DFT results

We ran rev-vdW-DF2 on Ni(dmap) adsorbed on Ni/Si-terminated NiSi(111) precovered with 10.4 O per nm² (1.54 nm² cell, dmap: 1-dimethylamino-2-propoxide) (remark: the surface itself rearranges; the layer rearranges into a lower form than its reference; the layer has a lower arrangement that the search missed; may include a further rebuilding of the surface) and found that its smallest bond length between Ni of the adsorbate and Si of the surface is 2.21 Å, its shortest bond from adsorbate Ni to surface Ni is 2.53 Å, its smallest bond length between O of the adsorbate and Si of the surface is 1.70 Å, its max. C-C bond length (adsorbate) is 1.52 Å, its r(Ni–O) within the adsorbate is 2.03 Å and its r(C–O) within the adsorbate is 1.45 Å.